DFT results

B2GP-PLYP-D3(BJ)//ωB97X-D3(BJ) predicts that dissociative ionization of gaseous SiH3(NC4H8) to SiH3⁺ + NC4H8 + 2e⁻ by electron impact (ligand: pyrrolidino) (remark: not checked against measurements) has a thermodynamic threshold (T = 0 K) of 11.79 eV.

CCSD(T)//ωB97X-D3(BJ) predicts that ion-pair production in the gas phase (e + AlF2(NH2) → AlF2⁺ + NH2⁻ + e) (remark: not checked against measurements) has a thermodynamic threshold (T = 0 K) of 12.53 eV.

r²SCAN-D4//ωB97X-D3(BJ) predicts that the gas-phase dissociative ionization e⁻ + tBu-amd → (CH3)2CNC(CH3)NC(CH3)3⁺ + CH3 + 2 e⁻ (parent molecule: the neutral radical of the N,N'-di-tert-butylacetamidinato ligand) (remark: not checked against measurements) has a thermodynamic threshold (T = 0 K) of 7.97 eV.

ωB97M-V//ωB97X-D3(BJ) gives the gas-phase dissociative ionization e⁻ + ZrF4(PMe3) → ZrF4 + PMe3⁺ + 2 e⁻ (remark: not checked against measurements) a thermodynamic threshold (T = 0 K) of 8.62 eV.

ωB97M-V//ωB97X-D3(BJ) predicts that the gas-phase dissociative ionization e⁻ + AlCpH2 → AlCpH + H⁺ + 2 e⁻ (remark: not checked against measurements) has a thermodynamic threshold (T = 0 K) of 16.85 eV.

CCSD(T)//ωB97X-D3(BJ) gives Br-atom loss on electron ionization of gaseous PHBr2 (products: PHBr⁺ + Br + 2 e⁻) (remark: not checked against measurements) a thermodynamic threshold (T = 0 K) of 11.50 eV.

ωB97M-V//ωB97X-D3(BJ) predicts that the gas-phase ion-pair formation e⁻ + NiCl2(AsH3) → NiCl(AsH3)⁺ + Cl⁻ + e⁻ (remark: not checked against measurements) has a thermodynamic threshold (T = 0 K) of 7.62 eV.

B2GP-PLYP-D3(BJ)//ωB97X-D3(BJ) gives the gas-phase dissociative electron attachment e⁻ + IrH2Cl → IrH2⁻ + Cl (remark: not checked against measurements; a ground state's spin is unsure) a thermodynamic threshold (T = 0 K) of 2.39 eV.